Task: estimate the r²SCAN result for a Zn atom (bonded to 4 O at 1.92 to 2.04 Å) in In-Ga-Zn oxide (amorphous, 2:1:3 metal atomic ratio) (quenched structure 6, no defects) (remark: such values missed their lab check; a learned potential made the glass).
Answer: nuclear quadrupole coupling constant C_Q of ⁶⁷Zn -16.9 MHz and electric-field-gradient (EFG) asymmetry η 0.54

Q: What does r²SCAN give for a Zn atom (bonded to 5 O at 1.93 to 2.31 Å) in In-Zn-O in the amorphous phase (In:Zn at. ratio 1:2) (quenched structure 4, no defects) (remark: such values missed their lab check; a learned potential made the glass)?
A: The nuclear quadrupole coupling constant C_Q of ⁶⁷Zn is -16.8 MHz and the electric-field-gradient (EFG) asymmetry η is 0.15.

Q: What does LAK on r2SCAN geometries give for a Zn atom (bonded to 4 O; 2.20 Å from the defect) at an O vacancy holding one H (charge +1; as H on metal; the missing O was bonded to 2 In and 2 Zn; nearest metals Zn at 2.2 Å, Zn at 2.3 Å, In at 2.3 Å, In at 2.6 Å and In at 3.0 Å) in amorphous In-Zn oxide (In:Zn = 2:1) (remark: such values missed their lab check; a learned potential made the glass)?
A: The nuclear quadrupole coupling constant C_Q of ⁶⁷Zn is 25.6 MHz.

Task: estimate the r²SCAN result for a Zn atom (bonded to 5 O at 1.99 to 2.14 Å) in In-Zn-O in the amorphous phase (In:Zn at. ratio 1:5) (quenched structure 4, no defects) (remark: such values missed their lab check; a learned potential made the glass).
Answer: nuclear quadrupole coupling constant C_Q of ⁶⁷Zn -8.9 MHz and electric-field-gradient (EFG) asymmetry η 0.85

Task: estimate the r²SCAN result for a Zn atom (bonded to 4 O; 3.84 Å from the defect) at an O vacancy holding one H (charge -1; as H on metal; the missing O was bonded to 2 Ga and 1 Zn; nearest metals Ga at 1.6 Å, Zn at 2.0 Å, Ga at 2.9 Å, Zn at 3.0 Å and Zn at 3.3 Å) in amorphous Ga-Zn oxide (Ga:Zn = 1:5) (remark: such values missed their lab check; a learned potential made the glass; metals trap two of the electrons, and in HSE06 such forms are almost never as stable as charge +1).
Answer: nuclear quadrupole coupling constant C_Q of ⁶⁷Zn 26.9 MHz and electric-field-gradient (EFG) asymmetry η 0.46

Q: What does HSE06 on r2SCAN geometries give for a Zn atom (bonded to 4 O; 4.00 Å from the defect) at interstitial H (charge -1; as H on metal; nearest metals Zn at 1.6 Å, Zn at 1.7 Å, In at 2.9 Å, In at 2.9 Å and Zn at 3.0 Å) in amorphous In-Ga-Zn oxide (In:Ga:Zn = 1:1:4) (remark: such values missed their lab check; a learned potential made the glass; usually not the lowest form at this charge)?
A: The nuclear quadrupole coupling constant C_Q of ⁶⁷Zn is 43.9 MHz.

Task: estimate the LAK on r2SCAN geometries result for a Zn atom (bonded to 4 O; 3.71 Å from the defect) at an O vacancy holding one H (charge +1; as H on metal; the missing O was bonded to 4 Zn; nearest metals Zn at 1.9 Å, Zn at 2.0 Å, Zn at 2.0 Å, Zn at 3.0 Å and Zn at 3.5 Å) in In-Zn-O in the amorphous phase (In:Zn at. ratio 1:3) (remark: such values missed their lab check; a learned potential made the glass).
Answer: nuclear quadrupole coupling constant C_Q of ⁶⁷Zn 22.6 MHz

Q: What does r²SCAN give for a Zn atom (with a share of the trapped electrons; neighbours O at 2.02 and 2.14 Å; H at 1.75 Å; nearest metal Ga at 2.42 Å; 1.16 Å from the defect) at an O vacancy with one H 2.3 Å away (charge -1; as H on metal; the missing O was bonded to 2 Ga and 1 Zn; the metals nearest to the vacant site are Zn at 1.2 Å, Ga at 1.7 Å, Ga at 2.5 Å, Ga at 3.0 Å and Ga at 3.1 Å) in Ga-Zn-O in the amorphous phase (Ga:Zn at. ratio 2:1) (remark: such values missed their lab check; a learned potential made the glass; metals trap two of the electrons)?
A: The nuclear quadrupole coupling constant C_Q of ⁶⁷Zn is 19.5 MHz and the electric-field-gradient (EFG) asymmetry η is 0.86.

Task: estimate the LAK on r2SCAN geometries result for a Zn atom (bonded to 4 O; 3.15 Å from the defect) at interstitial H (charge -1; as H on metal; nearest metals Zn at 1.6 Å, Ga at 1.8 Å, Zn at 2.4 Å, Ga at 3.0 Å and Zn at 3.1 Å) in amorphous Ga-Zn oxide (Ga:Zn = 1:1) (remark: such values missed their lab check; a learned potential made the glass; usually not the lowest form at this charge).
Answer: nuclear quadrupole coupling constant C_Q of ⁶⁷Zn 21.0 MHz

Q: What does r²SCAN give for a Zn atom (bonded to 4 O; 3.25 Å from the defect) at an O vacancy holding one H (charge -1; as H on metal; the missing O was bonded to 1 In, 1 Ga and 1 Zn; nearest metals Ga at 1.6 Å, In at 1.9 Å, Zn at 1.9 Å, Ga at 3.2 Å and In at 3.5 Å) in a-InGaZnO₄ (cooling rate 3 K/ps) (remark: such values missed their lab check; a learned potential made the glass; metals trap two of the electrons, and in HSE06 such forms are almost never as stable as charge +1; includes a lasting rearrangement of the glass; the sign means little, as η is near 1)?
A: The nuclear quadrupole coupling constant C_Q of ⁶⁷Zn is 20.7 MHz and the electric-field-gradient (EFG) asymmetry η is 0.92.

Task: estimate the LAK on r2SCAN geometries result for a Zn atom (bonded to 4 O; 3.80 Å from the defect) at interstitial H (charge +1; as a hydroxyl; nearest metals Ga at 2.4 Å, Ga at 2.6 Å, In at 2.6 Å, Zn at 2.8 Å and In at 3.3 Å) in In-Ga-Zn oxide (amorphous, 1:4:1 metal atomic ratio) (remark: such values missed their lab check; a learned potential made the glass; includes a lasting rearrangement of the glass).
Answer: nuclear quadrupole coupling constant C_Q of ⁶⁷Zn -20.6 MHz

Task: estimate the HSE06 on r2SCAN geometries result for a Zn atom (bonded to 3 O and 1 H; to 4 O without the defect; 1.97 Å from the defect) at an O vacancy holding two H (charge +2; as one H on metal and a hydroxyl; the missing O was bonded to 2 In and 2 Zn; nearest metals In at 1.9 Å, Zn at 2.1 Å, Zn at 2.2 Å, In at 2.6 Å and Zn at 3.7 Å) in amorphous In-Ga-Zn oxide (In:Ga:Zn = 5:1:3) (remark: such values missed their lab check; a learned potential made the glass).
Answer: nuclear quadrupole coupling constant C_Q of ⁶⁷Zn 31.0 MHz

Q: What does LAK on r2SCAN geometries give for a Zn atom (bonded to 5 O; to 4 O without the defect; 2.69 Å from the defect) at an O vacancy with one H 2.8 Å away (charge -1; as H on metal; the missing O was bonded to 2 In and 1 Zn; the metals nearest to the vacant site are In at 1.8 Å, Zn at 1.9 Å, In at 2.5 Å, Zn at 2.7 Å and In at 3.6 Å) in amorphous In-Zn oxide (In:Zn = 5:1) (remark: such values missed their lab check; a learned potential made the glass; it may ionize in a larger cell; metals trap two of the electrons, and in HSE06 such forms are almost never as stable as charge +1)?
A: The nuclear quadrupole coupling constant C_Q of ⁶⁷Zn is -15.3 MHz.

Task: estimate the LAK on r2SCAN geometries result for a Zn atom (bonded to 4 O; 3.79 Å from the defect) at an O vacancy holding one H (charge -1; as H on metal; the missing O was bonded to 1 In, 1 Ga and 2 Zn; nearest metals Zn at 1.9 Å, Zn at 2.0 Å, Ga at 2.0 Å, In at 2.2 Å and Zn at 2.8 Å) in amorphous In-Ga-Zn oxide (In:Ga:Zn = 1:3:6) (remark: such values missed their lab check; a learned potential made the glass; it may ionize in a larger cell; metals trap two of the electrons, and in HSE06 such forms are almost never as stable as charge +1).
Answer: nuclear quadrupole coupling constant C_Q of ⁶⁷Zn 27.0 MHz

Task: estimate the LAK on r2SCAN geometries result for a Zn atom (bonded to 4 O; 2.90 Å from the defect) at interstitial H (charge +1; as a hydroxyl; nearest metals Ga at 2.5 Å, In at 2.7 Å, Zn at 2.7 Å, Zn at 2.7 Å and Zn at 2.9 Å) in In-Ga-Zn oxide (amorphous, 1:1:2 metal atomic ratio) (remark: such values missed their lab check; a learned potential made the glass).
Answer: nuclear quadrupole coupling constant C_Q of ⁶⁷Zn 28.4 MHz

Task: estimate the HSE06 on r2SCAN geometries result for a Zn atom (bonded to 4 O; 3.65 Å from the defect) at an O vacancy holding one H (charge -1; as H on metal; the missing O was bonded to 2 In and 1 Ga; nearest metals Ga at 1.6 Å, In at 1.7 Å, In at 2.4 Å, Zn at 3.3 Å and Zn at 3.7 Å) in In-Ga-Zn oxide (amorphous, 5:1:6 metal atomic ratio) (remark: such values missed their lab check; a learned potential made the glass; it may ionize in a larger cell; metals trap two of the electrons, and in HSE06 such forms are almost never as stable as charge +1).
Answer: nuclear quadrupole coupling constant C_Q of ⁶⁷Zn 18.8 MHz